Computed values

[r²SCAN] NpPu4O10 (I4/m, No. 87): nearest neighbours (Pu–O) = 2.33 Å, nearest neighbours (Np–O) = 2.34 Å
[r²SCAN+rVV10] C18H30N12NiO8S6 (P-1): mean electron mass = 47.00 m_e
[r²SCAN+U] Sr2LaV3O9 (C2/m, No. 12): distance to the next valence band of its spin = 0.01 eV
[r²SCAN] TiNb2 (I4/mmm, No. 139): volume = 17.7 Å³/atom
[r²SCAN] Sc2Ni2Al (Immm, No. 71): colour CIELAB (L*) = 75, colour CIELAB (a*) = 2, colour CIELAB (b*) = -1, colour CIELAB (C*) = 2
[r²SCAN] Zr2Al3Si2 (C2/m): permittivity at 633 nm (ε1) = 4.2, permittivity at 633 nm (ε2) = 21
[r²SCAN] Cu2CdGeTe2S2 (C2, No. 5): field gradient Vzz (Ge) = -2.13 ×10²¹ V/m², field gradient's asymmetry (Ge) = 0.33, quadrupole coupling size (Ge) = 10.1 MHz, highest NQR line (Ge) = 1.66 MHz, field gradient Vzz (Te) = 45.7 ×10²¹ V/m², field gradient's asymmetry (Te) = 0.23
[r²SCAN] Ca2Pt2Zn3 (C2/m, No. 12): nearest neighbours (Pt–Zn) = 2.57 Å, nearest neighbours (Ca–Pt) = 2.93 Å